Simulation summary

r²SCAN on r²SCAN+rVV10 geometries gives a Mo atom (in ClMoO2; bonded to 2 O and Cl, and to O of the surface) of the adsorbed product of the step O-H* + MoO2Cl2 → O-MoO2Cl* + HCl on hydroxylated rutile SnO2(110), with 4.7 terminal OH and 4.7 bridging OH per nm² (coverage 0.78 per nm²) (remark: the product may have lower forms) a ground-state QTAIM charge of Mo of 2.58 e.
transition-state theory on ωB97M-V//r²SCAN+rVV10 gives the reaction N-H* + TiCl4 → N-TiCl3* + HCl (first ligand exchange) on AlN (10-10) surface, NH2:Al = 1:1 and H:N = 1:1 in the top layer, NH2 on Al and H on N (surface supercell of 0.93 nm²) (remark: r2SCAN+rVV10 missed its lab check on barriers; other bonds change too; the products lie above the transition state) a log₁₀ of the first-order rate constant for reaction from the adsorbed state, in s⁻¹, at 100 °C of 4.1, a log₁₀ of the first-order rate constant for reaction from the adsorbed state, in s⁻¹, at 200 °C of 5.8, a log₁₀ of the first-order rate constant for reaction from the adsorbed state, in s⁻¹, at 300 °C of 7.0 and a log₁₀ of the first-order rate constant for reaction from the adsorbed state, in s⁻¹, at 400 °C of 7.8.
DFT-r2SCAN gives a V_O–NH complex near the a-SiO2/a-InGaZnO4 interface (model 2) (1.2 Å deep in a-InGaZnO4, measured from interface 1) (remark: one site in one model; one charge is only metastable; the glass itself may hold the carrier; the same calculation in HSE06 missed its lab check) a thermodynamic transition level ε(+1/0) relative to the valence band maximum of amorphous InGaZnO4 of -0.25 eV.
HISS predicts that phosphorus-site gallium in zincblende indium(III) phosphide (total magnetic moment 1 μB for q = -1 and 0 μB for q = -2) (remark: from an extrapolated curve; such barriers missed their lab check, and real ones can be far lower) has a classical hole trapping barrier from configuration-coordinate potential energy curves, defect charge -2 before capture of 1.33 eV.
r²SCAN with HSE06 band edges gives interstitial fluorine in tungstic oxide (WO3) (P21/c, #14) (optimal growth conditions for doping, F at -2.48 eV on a chemical-potential scale where the pure element is 0) (remark: a lower state may be missing; not checked against measurements) a formation energy at the VBM for charge state +2 of -1.00 eV, a formation energy at the VBM for charge state +1 of 0.61 eV, a formation energy at the VBM for charge state 0 of 2.92 eV, a formation energy at the VBM for charge state -1 of 4.06 eV and a defect formation energy at mid-gap of 2.11 eV.
DFT-PBEsol gives tin at a substitutional site in hcp cobalt (P63/mmc, #194) (remark: the same calculation in RPBE missed its lab check) a lowest eigenvalue of the elastic dipole tensor (positive for lattice expansion) of 11.8 eV, an intermediate eigenvalue of the elastic dipole tensor (positive for lattice expansion) of 11.8 eV and a largest principal value of the elastic dipole tensor (positive for lattice expansion) of 13.2 eV.
r²SCAN+rVV10 predicts that H2S adsorption on Si(100)-2×1 with a single F on each atom of every dimer (molecular adsorbate, areal density 0.85 nm⁻²) (remark: not checked against measurements) has an E_ads (negative for stable adsorption) of -0.33 eV.
B2GP-PLYP-D3(BJ)//ωB97X-D3(BJ) predicts that the gas-phase dissociative electron attachment e⁻ + GaMe2(OMe) → GaMe(OMe)⁻ + CH3 (remark: not checked against measurements) has a thermochemical threshold E_th(0 K) of 1.74 eV.
ωB97M-V//ωB97X-D3(BJ) predicts that gaseous AsOBr2⁺ (rearranged, cation of: dibromooxoarsenic) has a 2S+1 (ground state) of 1.
r²SCAN+rVV10//rev-vdW-DF2 predicts that the elementary step cyclo[CH(O)CH2CH2CHCHCH2CH2CH]* → 1,5-COD* + O* over Ru(0001) (cod: 1,5-cyclooctadiene) (remark: the same calculation in rev-vdW-DF2 missed its lab check) has an E_TS − E_IS, with the adsorbed reactant as initial state of 0.82 eV.
rev-vdW-DF2//r²SCAN+rVV10 predicts that the etch step (*O)2SiF2 + HF(g) + HF(g) → (*O)SiF3 + *OH + HF(g) (HF breaking the Si-O back bond, with a second HF as the proton's relay; once the site has reacted with 1 HF) on SiO2 (amorphous, free surface OH: 1.4 nm⁻²) (at the Si atom initially bonded to two F (1.58, 1.58 Å) and two O (1.59, 1.60 Å), 1.60 Å bond cleaved, 1.45 nm² surface cell) (remark: not checked against measurements; one patch of a glass that a learned potential made; one site of one small amorphous model; the surface is metastable, as it has a lower form) has a reaction energy from separated reactants to separated products of -0.32 eV, an E(separated products) − E(separated reactants) at the best site found of -0.57 eV and a final-state energy relative to the separated reactants (products still adsorbed) of -0.80 eV.
G0W0 from r²SCAN + r²SCAN relaxation energies gives Br on N's site in α-Si3N4 (P31c) (on the 6c site with 3 Si neighbours at a mean 1.73 Å) (remark: a charge may not be stable; an unsure finite-size correction; the carriers may be the host's own; the host's gap may be too narrow; not converged with the cell's size; not checked against measurements) an E(3−/2−) - E_VBM of 6.34 eV.